Computed values

| formula | space group | system | method | result |
|---|---|---|---|---|
| trigonal Al6FeCrZrHf3 | P3m1, no. 156 | double counting: fixed, bands: pbesol, kelvin: 300 | PBEsol+DMFT at 300 K with a fixed double counting, paramagnetic | paramagnet's gap by DMFT 0.0 eV; mass enhancement by DMFT 2.45; electronic heat capacity coefficient γ by DMFT, per formula unit 49.6 mJ/(mol K²); paramagnet's largest lasting local moment along one axis by DMFT 1.42 μB; largest instantaneous local moment along one axis by DMFT 2.66 μB |
| VPd2 | Pnma | (210) surface | r²SCAN | work function 4.49 eV |
| cubic AcAs | Fm-3m, no. 225 | - | r2SCAN+rVV10 | energy above competing phases -429 meV/atom |
| monoclinic V7Mg3Si5O20 | C2/m, no. 12 | - | r2SCAN+U | density 4.30 g/cm³; energy above competing phases 21 meV/atom |
| tetragonal MgSr2Ge2O7 | P-421m, no. 113 | - | r²SCAN | volume 14.8 Å³/atom |
| hexagonal RhLaSe | P63/mmc, no. 194 | - | r2SCAN+rVV10 | density 8.34 g/cm³; cohesive energy 5.69 eV/atom; states at Fermi level 0.182 per eV per atom |
| monoclinic TiMnCaN3 | C2/m, no. 12 | - | r²SCAN | density 4.44 g/cm³; energy above competing phases 4 meV/atom; cohesive energy 5.35 eV/atom |
| (12-35) rhombohedral CoFe2Mn2 surface | R-3m, no. 166 | - | r²SCAN | surface energy 2.13 J/m2 |
| YZrNi2Si2 | P21/m | - | r²SCAN | density 6.07 g/cm³; energy above competing phases 27 meV/atom; cohesive energy 5.60 eV/atom; states at Fermi level 0.44 per eV per atom |
| monoclinic Ni3GeO5 | C2/m, no. 12 | - | r2SCAN+U | volume 9.9 Å³/atom |
| AlP3O6F6 | R-3c | - | r2SCAN+rVV10 | formation energy -2.82 eV/atom |
| monoclinic SnNa5P3 | P21/c, no. 14 | - | HSE | calculated least direct gap 1.75 eV; density 2.65 g/cm³; energy above competing phases -16 meV/atom |